DFT results

* K2CrOF5 [Cmcm, no. 63]: r2SCAN+U calculated smallest direct band-gap energy Eg,dir 2.18 eV
* MoOF3 (molybdenum oxytrifluoride) [P21/c, no. 14]: HSE06 calculated smallest direct band-gap energy Eg,dir 3.33 eV, bandgap calculated with spin–orbit coupling (SOC) 3.28 eV